1. K₃HgI₃ [R3̄]: r2SCAN+rVV10 electron occupation of the 3p subshell per potassium atom 6.0, DOS-weighted average of E − E_VBM over occupied K 3p states -12.85 eV, electron occupation of the 5d subshell per mercury atom 10, DOS-weighted average of E − E_VBM over occupied Hg 5d states -4.79 eV, electron occupation of the 5p subshell per iodine atom 5.8, DOS-weighted average of E − E_VBM over occupied I 5p states -1.01 eV
2. Ba2AuAs [R3m]: r2SCAN+rVV10 shortest Ba–As bond length 3.21 angstrom, shortest Ba–Au bond length 3.45 angstrom